Simulation summary

zircon-type lutetium(III) phosphate in I41/amd, No. 141 by DFT-r2SCAN => ρ 6.52 g cm⁻³, energy relative to competing phases -177 meV per atom, cohesive energy 6.44 eV/atom [observed: density 6.53 g/cm³]
SbSe2 in C2/m, No. 12 by r2SCAN+rVV10 => ρ 5.64 g cm⁻³, energy relative to competing phases -2 meV per atom, cohesive energy 2.98 eV/atom
Al2Ni4Ti3 in P-3m1, No. 164 by DFT-r2SCAN => ρ 6.16 g cm⁻³, energy relative to competing phases 26 meV per atom, cohesive energy 4.98 eV/atom, DOS at the Fermi level 0.80 per eV per atom
Li5Mn9TiO20 in P1 by r2SCAN+U => ρ 4.19 g cm⁻³, energy relative to competing phases 16 meV per atom, DOS at the Fermi level 0.03 per eV per atom
VTa7Ga8F48 in P1, No. 1 by DFT-r2SCAN => ρ 4.28 g cm⁻³, energy relative to competing phases 84 meV per atom, cohesive energy 4.97 eV/atom
Th3Si2 in P4/mbm by DFT-r2SCAN => ρ 9.71 g cm⁻³, energy relative to competing phases -53 meV per atom, cohesive energy 6.11 eV/atom, DOS at the Fermi level 0.81 per eV per atom [observed: density 9.79 g/cm³ (X-ray)]
Au4Sc in P21/m, No. 11, no spin by DFT-r2SCAN => ρ 15.50 g cm⁻³, cohesive energy 4.08 eV/atom, DOS at the Fermi level 0.319 per eV per atom
Ni6Fe3Mn in P21/m, No. 11 by DFT-r2SCAN => ρ 8.50 g cm⁻³, energy relative to competing phases 25 meV per atom, cohesive energy 4.64 eV/atom, DOS at the Fermi level 0.53 per eV per atom
MgTi4N5 in R-3m by DFT-r2SCAN => ρ 4.95 g cm⁻³, energy relative to competing phases 8 meV per atom, cohesive energy 6.24 eV/atom, DOS at the Fermi level 0.32 per eV per atom
Pt4KSi4 in I422, No. 97 by DFT-r2SCAN => ρ 9.50 g cm⁻³, energy relative to competing phases -94 meV per atom, cohesive energy 5.45 eV/atom, DOS at the Fermi level 0.12 per eV per atom [observed: Pt4KSi4 (tetragonal, I4/mcm): density 9.34 g/cm³ (directly measured, not X-ray density)]
W2VNb in Immm, No. 71 by DFT-r2SCAN => ρ 13.54 g cm⁻³, energy relative to competing phases 46 meV per atom, cohesive energy 6.79 eV/atom, DOS at the Fermi level 0.79 per eV per atom
rhombohedral dibismuth tritelluride in R-3m, No. 166 by r2SCAN+rVV10 => ρ 7.59 g cm⁻³, cohesive energy 2.79 eV/atom [observed: density 7.7 g/cm³ (tetradymite), cohesive energy 2.34 eV per atom (heats of formation)]
Ca2BeSi2O7 in P-421m by DFT-r2SCAN => ρ 3.12 g cm⁻³, energy relative to competing phases -11 meV per atom, cohesive energy 6.34 eV/atom [observed: density 3.113 g/cm³ (gugiaite, X-ray density)]
Zr5SiSb2 in I4/mcm, No. 140 by r2SCAN+rVV10 => ρ 7.26 g cm⁻³, energy relative to competing phases -17 meV per atom, cohesive energy 5.93 eV/atom, DOS at the Fermi level 0.58 per eV per atom
Ir3Pu5 in I4/mcm, No. 140 by DFT-r2SCAN => ρ 16.64 g cm⁻³, energy relative to competing phases -40 meV per atom, cohesive energy 5.34 eV/atom, DOS at the Fermi level 1.40 per eV per atom [observed: density 16.64 g/cm³ (W5Si3 type, approximately stoichiometric)]
InAlBi2 in I-42d by r2SCAN+rVV10 => ρ 6.70 g cm⁻³, energy relative to competing phases 13 meV per atom, cohesive energy 2.88 eV/atom, DOS at the Fermi level 0.00 per eV per atom